Simulation summary

Crystal & System & Functional & Remark & Result \\
\hline
ferroelectric orthorhombic HfO$_{2}$ & substitutional Nb impurity at the Hf site & r²SCAN & - & d$_{min}$(Nb–O), q = 0 2.04 Å; off-center displacement of Nb (charge state 0) 0.03 Å; d$_{min}$(Nb–O), q = -1 2.13 Å; off-center displacement of Nb (charge state -1) 0.04 Å; d$_{min}$(Nb–O), q = -4 2.13 Å; off-center displacement of Nb (charge state -4) 0.59 Å \\
β-ZrF$_{4}$ ($\bar{1}$11) surface & reaction ZrI* + 3 F* → Zr vacancy + ZrF3I(g) at a top Zr atom (originally bonded to 6 F), lateral cell area of 1.80 nm² & r2SCAN+rVV10 & not checked against measurements & desorption energy of the volatile etch product 2.65 eV \\
bare C54-TiSi2(001) & reaction MoCl5 → MoCl4* + Cl* at a full inhibitor layer of aniline (bound by aniline → C6H6N* + H*; 4.5 per nm²), less one molecule per cell,, 1.57 nm² cell, gas at 10 Pa & transition-state theory on r2SCAN+rVV10 & not checked against measurements; from a constrained structure, not a true saddle; the inhibitors move aside, over an unknown barrier; the product can fall back, so it assumes a further step that takes 1 s; the slab has a lower form; with estimated vibrations & log10(net TOF / s⁻¹) at 250 °C, without competing reactions 3.6; log10(net TOF / s⁻¹) at 400 °C, without competing reactions 3.2; log10(net TOF / s⁻¹) at 550 °C, without competing reactions 1.5 \\
CHCHO(ads) → HCO(ads) + CH(ads) on Ru(10$\bar{1}$5) & - & harmonic transition-state theory on RPBE//rev-vdW-DF2 & - & 200 °C forward rate constant, log10(k/s⁻¹) 7.8; 300 °C forward rate constant, log10(k/s⁻¹) 8.8; 400 °C forward rate constant, log10(k/s⁻¹) 9.4; base-10 logarithm of the per-site reverse rate constant in s⁻¹ at 300 °C and unit coverages 4.4 \\
amorphous InGaZnO4 (cooled at 270 K/ps) & Ga atom (bonded to 4 O; 2.98 Å from the defect) at interstitial H (charge +1; as a hydroxyl; nearest metals Zn at 2.4 Å, Zn at 2.6 Å, In at 2.7 Å, Ga at 3.0 Å and In at 3.0 Å) & r²SCAN & such values missed their lab check; a learned potential made the glass; includes a lasting rearrangement of the glass & ⁷¹Ga QCC (C_Q) -22.3 MHz; EFG asymmetry parameter η 0.56 \\
Si(100)-(2×1), with one OH and one H on each dimer, and every OH on the same side of the row & Mo atom (in ClMoO2; bonded to 2 O and Cl, and to O of the surface) of the adsorbed product of the step O-H* + MoO2Cl2 → O-MoO2Cl* + HCl, coverage 0.85 per nm² & HSE06 ΔSCF on r2SCAN+rVV10 geometries & its lab check passed, but had no case like this; its calibration, in a metal, may not carry over; the product may have lower forms; less sure, as electrons probably drifted into a level that the hole pulls down; functionals disagree widely; less sure for a transition metal in a compound & E$_{B}$(Mo 3d5/2) (adsorbate-free surface E$_{vac}$ = 0, calibrated to one experimental line) 237.07 eV \\
t-phase ZrO$_{2}$ (P42/nmc) doped with 12.5% La (cation-site basis) and 6.25% F (anion-site basis) & σ = 0, single SQS configuration, Zr$_{28}$La$_{4}$O$_{60}$F$_{4}$ & HSE06 on r2SCAN+rVV10 geometries & not checked against measurements; the tetragonal cell is distorted, and is tetragonal only on average & energy of the highest filled state with respect to the polar Pca2_1 phase's, with the anions as the alignment reference -0.04 eV; anion-aligned conduction band edge, with the polar Pca21 phase's conduction band edge as zero 0.10 eV \\
gaseous SnMeF & name: fluoro(methyl)tin & B2GP-PLYP-D3(BJ)//ωB97X-D3(BJ) & not checked against measurements & VIE 8.92 eV; adiabatic IP 8.63 eV; electron affinity (vertical) 0.75 eV; adiabatic electron affinity 0.87 eV; vertical detachment energy of the anion 0.93 eV \\
alpha-quartz SiO$_{2}$ & defect pair of a substitutional C impurity at the O site and the H interstitial, charge-state-specific ground-state geometry & HSE06 & not checked against measurements & defect relaxation volume for q = 0 10.6 Å^3 \\
reaction MoO2Br2(g) + 3 SiH4(g) → Mo(s) + SiBr2(g) + 2 SiH3OH(g) + 2 H2(g) & - & rev-vdW-DF2 & this method missed its lab check, putting depositions too far uphill & E$_{elec}$(products) − E$_{elec}$(reactants) -0.86 eV; free energy of reaction, ΔG$_{r}$, at 200 °C and a partial pressure of 1 bar for each gas -1.48 eV; free energy of reaction, ΔG$_{r}$, at 300 °C and a partial pressure of 1 bar for each gas -1.63 eV; free energy of reaction, ΔG$_{r}$, at 400 °C and a partial pressure of 1 bar for each gas -1.79 eV \\
Ir_W in a-Ni$_{55}$W$_{45}$ & mean across local environments, one per site & RPBE on r2SCAN geometries & the same calculation in r2SCAN missed its lab check; a learned potential made the glass; only 1 site gave a value; sites were chosen for an easy hop of the host's atom & Q − Q$_{self}$ for the vacancy hop, with W as the self-diffusing atom (barrier difference less binding) -0.30 eV \\
cubic diamond (C) & Pd interstitial & HSE06 & a lower state may be missing; not converged with the cell's size; less sure for a partly filled d or f shell; the host's gap may be too narrow; this method missed its lab check & (2+/+) thermodynamic transition level above the valence band edge 0.41 eV; (2+/+) thermodynamic transition level below the conduction band edge 4.88 eV; (+/0) thermodynamic transition level above the valence band edge 1.18 eV; donor ionization energy (+/0) 4.12 eV; acceptor ionization energy (0/-) 3.20 eV; (0/-) thermodynamic transition level below the conduction band edge 2.10 eV \\
dissociative ionization of gaseous Ru(CO)$_{3}$(N$_{2}$) by electron impact to give Ru(CO)$_{2}$(N$_{2}$) + CO⁺ + 2 e⁻ & - & PBE0-D3(BJ)//ωB97X-D3(BJ) & not checked against measurements & thermochemical onset at 0 K 15.78 eV \\
gaseous SnMe3(OSiH3) & name: trimethyl(siloxo)tin & PBE0-D3(BJ)//ωB97X-D3(BJ) & not checked against measurements & VIE 9.36 eV; adiabatic IP 8.79 eV \\
H* + SiI* → Si* + HI* on Cu(111) & - & r2SCAN+rVV10//rev-vdW-DF2 & not checked against measurements & reaction energy relative to isolated adsorbed species, without coadsorbate interactions 1.51 eV \\
WO$_{2}$(OH)-OWO$_{2}$OH + 2 HF reaction (aqueous, W-O cleavage, WO$_{3}$ cluster model) & route starting with metal binding of the new group, in 1 M pre-associated etchant with 3 extra explicit solvent waters & PBE0-D3(BJ)/SMD//B3LYP-D4 & this method missed its lab check; in ωB97M-V/SMD it lies below a neighboring minimum, so is no barrier from that side; includes the metal's uptake of water; the metal may hold too few waters; forms with a further bridge, which can be much lower, were left out & ΔG‡(TS1) vs. separated reactants (W–F formation, 25 °C) 11.4 kJ mol⁻¹ \\